{"compound": "parallel bilayer of H-WTe2 on PtS2 with its upper layer shifted 7/12 of the cell's long diagonal from AbC CaC stacking", "system": "sites lettered from the bottom, anions in capitals, strained to a common lattice, AbC AbA is at 1/3", "method": "r2SCAN+rVV10", "remark": "not checked against measurements", "energy relative to AbC AbA stacking [meV per unit cell]": -4.34, "interlayer separation measured between the facing planes of atoms [Å]": 3.323, "potential step ΔV (upper minus lower vacuum) [mV]": 288.0}